DFT results

At the r²SCAN level, the orthorhombic SnInAu2 (010) surface (Pmmn, No. 59) (outermost layer a half-occupied layer of InSn, subsurface 2 Au) shows an E_surf of 1.00 J/m^2.
According to r²SCAN, the (100) surface of La3Ni3Zn (Cmcm) (ending in La3Ni3Zn over La3Ni3Zn) has an E_surf of 1.07 J/m^2.
At the r²SCAN level, the monoclinic ZrMg2O4 (11-1) surface (C2/m, No. 12) (outermost layer O, subsurface O and Mg) shows an E_surf of 1.04 J/m^2.
According to r²SCAN, the (110) facet of tetragonal aluminum fluoride (AlF3) (P4/mbm, No. 127) (outermost layer 2 F (out of 3 F), subsurface F (out of 3 F) and Al2F2) has an E_surf of 1.10 J/m^2.